Computed values

Na5H4F (R-3m), -1% biaxial strain in the (0001) plane by DFT (PBEsol) => harmonic average of the effective mass of holes over crystal directions 2.069 m0, energy relative to the unstrained structure 0.701 meV per atom, average in-plane stress (tensile positive) -0.688 GPa